* TiGeO4 [P-421m, No. 113], on the lattice of HfGeO4: DFT-PBEsol m_h* (harmonic average over directions) 1.749 m_e
* α-Rh2O3, +1.6% biaxial strain in the (0001) plane: DFT-PBEsol m_h* (harmonic average over directions) 1.918 m_e
* beta-NbNO, -1.5% biaxial strain in the (001) plane: r2SCAN+rVV10 (remark: doubtful) m_h* (harmonic average over directions) 1.410 m_e
* perovskite KZnF3 [Pm-3m, No. 221]: DFT-PBEsol (remark: doubtful) m_h* (harmonic average over directions) 1.136 m_e
* MgZn5O6 [R3], +2% biaxial strain in the (0001) plane: DFT-PBE m_h* (harmonic average over directions) 0.568 m_e, E_strain 5.924 meV/atom, average in-plane normal stress (+ tensile, − compressive) 3.894 GPa
* SbSI [Pnma, No. 62], +2.25% uniaxial strain along [001], other dimensions held: PBE+D3(BJ) (remark: doubtful) m_h* (harmonic average over directions) 0.580 m_e
* Ga2PAs [Cm, No. 8], -3% biaxial strain in the (100) plane: DFT (LDA) m_h* (harmonic average over directions) 0.169 m_e, E_strain 21.70 meV/atom, average in-plane normal stress (+ tensile, − compressive) -5.540 GPa
* RbCsCuBr4 [I-4m2, No. 119]: DFT-PBEsol (remark: doubtful: the gap is so narrow that the bands may be inverted) m_h* (harmonic average over directions) 1.243 m_e